First-principles data

formula; system; method; remark; result
adsorbed Mo atom on Si-terminated tetragonal MoSi2(112) in the presence of preadsorbed O (12.1 atoms nm⁻²); lateral cell area: 1.24 nm²; rev-vdW-DF2; "the surface itself rearranges; the layer rearranges into a higher form than its reference, and a lower one may exist; an adsorbed atom has sunk below the surface; the layer has a lower arrangement that the search missed; may include a further rebuilding of the surface"; "shortest interfacial Mo–Si bond, adsorbate Mo to surface Si 2.39 Å; shortest molybdenum-molybdenum bond from adsorbate to surface 2.44 Å"
MoCp2 adsorbed on Si-terminated Mo3Si(110); -; rev-vdW-DF2; -; "shortest interfacial Mo–Si bond, adsorbate Mo to surface Si 2.48 Å; shortest molybdenum-molybdenum bond from adsorbate to surface 2.88 Å; shortest interfacial C–Mo bond, adsorbate C to surface Mo 2.34 Å; shortest interfacial C–Si bond, adsorbate C to surface Si 1.98 Å; longest intra-adsorbate Mo-C bond length 2.37 Å; r_max(C–C), adsorbate-internal bonds 1.52 Å"
Mo(N(CH3)2)3* on Si-terminated Mo5Si3(110); -; rev-vdW-DF2; -; "shortest interfacial Mo–Si bond, adsorbate Mo to surface Si 2.52 Å; shortest molybdenum-molybdenum bond from adsorbate to surface 3.03 Å; shortest interfacial C–Mo bond, adsorbate C to surface Mo 2.66 Å; shortest interfacial H–Mo bond, adsorbate H to surface Mo 2.10 Å; shortest interfacial N–Mo bond, adsorbate N to surface Mo 2.20 Å; longest intra-adsorbate Mo-N bond length 2.24 Å"